With r2SCAN+U, we obtain for AgMn(SO4)2 (C2/m, #12) an O 2p orbital occupancy per atom of 4.9 and a DOS-weighted average of E − E_VBM over occupied O 2p states of -4.21 eV.

Calculations on MgH4C4O6 (I222) with DFT-r2SCAN yield a mean Mg Bader volume of 4.7 Å^3, a mean H Bader volume of 3.6 Å^3, a mean C Bader volume of 5.2 Å^3 and a mean O Bader volume of 15.3 Å^3.

With DFT-r2SCAN, we obtain for Li2Tl (Cmcm, #63) a stiffness matrix element C11 of 59.0 GPa, a stiffness matrix element C12 of 21.6 GPa, a stiffness matrix element C13 of -2.5 GPa, a stiffness matrix element C22 of 39.5 GPa, a stiffness matrix element C23 of 23.4 GPa and a stiffness matrix element C33 of 71.6 GPa.

With DFT-r2SCAN, we obtain for NaLi2TlF6 (R3) a m_h (∥ ab) of 11 m0 and a hole mass parallel to the c-axis of 8.6 m0.

Calculations on YSc2Si4 (Immm, #71) with DFT-r2SCAN yield an E_f of -0.77 eV/atom.

Calculations on Zr2Pd3Au3 (R32, #155) with DFT-r2SCAN yield an imaginary part of the interband dielectric function at 3 eV of 15 and an imaginary part of the interband dielectric function at 5 eV of 12.

With DFT-r2SCAN, we obtain for Y3Al2Si4 (C2/m) an E_f of -0.60 eV/atom.

With DFT-r2SCAN, we obtain for Pd6Cu5As (Immm, #71) a L* (CIELAB colour) of 81, an a* coordinate in CIELAB color space of 1, a b* of 6 and a C*_ab of 6.

Calculations on Ca4ZnIn2 (R-3m, #166) with DFT-r2SCAN yield a Re ε_r at 633 nm wavelength of -0.79 and an imaginary part of the dielectric constant at a wavelength of 633 nm of 12.

Calculations on Tl2CuBrCl3 (Cmmm, #65) with r2SCAN+U+rVV10 yield an average Tl Bader charge of 0.75 e, an average Cu Bader charge of 0.98 e, an average Br Bader charge of -0.60 e and an average Cl Bader charge of -0.62 e.

With r2SCAN shifted to the HSE06 gap, we obtain for K2NaGaO3 (Cmme, #67) an absorption threshold for vertical transitions at α = 1 μm⁻¹ of 4.44 eV, a calculated absorption threshold measured from the band-gap energy of 0.10 eV, an absorption threshold for vertical transitions at α = 10 μm⁻¹ of 5.10 eV, a direct-transition absorption coefficient α(589 nm) of 0.00 per μm and a theoretical maximum power conversion efficiency of a 0.5 μm thick solar cell from direct absorption of 0.0 %.

Calculations on Sn3W(PO4)6 (R3, #146) with DFT-r2SCAN yield a modulus of rigidity of 40.6 GPa, a Young modulus of 98.8 GPa, a Poisson's ratio ν of 0.22, a density of 3.93 g cm⁻³, an inverse volume compressibility of 57.7 GPa and an A^U of 0.70.

Calculations on HfTeS4 (C2/m) with r2SCAN+rVV10 yield a mean Hf Bader volume of 12.4 Å^3, a mean Te Bader volume of 18.9 Å^3 and a mean S Bader volume of 27.6 Å^3.

Calculations on Sr4Pd3Au (Pmm2, #25) with DFT-r2SCAN yield a L* (CIELAB colour) of 74, an a* coordinate in CIELAB color space of 1, a b* of 5 and a C*_ab of 5.

Calculations on MoCo2Zn (P4/mmm, #123) with DFT-r2SCAN (remark: metallic, and in good metals electrons carry most of the heat) yield a Pugh's ductility index (B/G) of 2.05, a longitudinal elastic wave velocity (v_l) of 5.51 km s⁻¹, a shear sound velocity of 3.00 km s⁻¹, an average sound velocity of 3.34 km s⁻¹, a Debye temp. of 427 K and an amorphous limit of the lattice thermal conductivity of 1.2 W/(m K).

Calculations on Sc6PtCu2 (Immm, #71) with DFT-r2SCAN yield a Sc 3d orbital occupancy per atom of 1.9, an E_F-referenced center of mass of the occupied Sc 3d partial DOS of -1.44 eV, a Pt 5d orbital occupancy per atom of 8.9, an E_F-referenced center of mass of the occupied Pt 5d partial DOS of -3.80 eV, a Cu 3d orbital occupancy per atom of 9.7 and an E_F-referenced center of mass of the occupied Cu 3d partial DOS of -3.57 eV.

Calculations on Hf2ZrCo (P4/mmm) with DFT-r2SCAN yield an E_f of -0.16 eV/atom.

With DFT-r2SCAN, we obtain for MgPdZn2Ga (Cmcm, #63) an intensity reflection coefficient at 450 nm of 66 %, an intensity reflection coefficient at 550 nm of 68 %, an intensity reflection coefficient at 633 nm of 63 % and an intensity reflection coefficient at 650 nm of 63 %.

Calculations on C4H6CdO6 (P-1) with r2SCAN+rVV10 yield a minimum H–O interatomic distance of 0.98 Å, a minimum H–C interatomic distance of 1.08 Å, a minimum C–O interatomic distance of 1.25 Å and a minimum Cd–O interatomic distance of 2.28 Å.

Calculations on HfZr3CN3 (Pm-3m, #221) with DFT-r2SCAN yield a total DOS at the Fermi energy calculated with SOC of 0.28 per eV per atom and a cohesive energy with SOC of 7.32 eV/atom.

With r2SCAN+rVV10 shifted to the HSE06 gap, we obtain for Ca2AlO3Br (P4/nmm, #129) a long-wavelength refractive index of 1.83, an ε_inf of 3.35, a refractive index at 589 nm of 1.85, a long-wavelength birefringence of 0.020, a double refraction for 589 nm light of 0.022 and a ν_d of 48.

With DFT-HSE06, we obtain for LaTa3O9 (C2/m, #12) a calculated band gap with SOC of 3.79 eV. Measurements on LaTa3O9 (perovskite) find a band gap of 3.87 eV.

With DFT-r2SCAN, we obtain for Ba2Zn6Ge3 (P-62m, #189) an atomic volume of 21.5 Å^3/atom.

With r2SCAN shifted to the HSE06 gap, we obtain for Tl2SrPbO6 (R3, #146) a calculated absorption threshold measured from the band-gap energy of 0.60 eV, an absorption threshold for vertical transitions at α = 10 μm⁻¹ of 2.20 eV, a direct-transition absorption coefficient α(589 nm) of 9.0 per μm and a theoretical maximum power conversion efficiency of a 0.5 μm thick solar cell from direct absorption of 18.7 %.